N2O* → N2* + O* step on rhodium(111) carrying 2.5 preadsorbed N,N'-dimethylacetamidinate (Me-amd) ligands per nm², 1.57 nm² cell, Me-amd: N,N'-dimethylacetamidinate | RPBE//rev-vdW-DF2 (remark: the clean surface's cell may differ in width) | change in transition-state energy from the clean surface, with both energies relative to the gas -0.10 eV